According to DFT (r2SCAN), the (Hf_Y + O_i) complex in C-type Y2O3 (charge -1, C1 symmetry, local vibrational mode: the 2nd highest of 3) (remark: may lie within the host's longitudinal optical band) has an angular deviation from ⟨110⟩ of the motion of the oxygen atom in the defect of 9 degrees.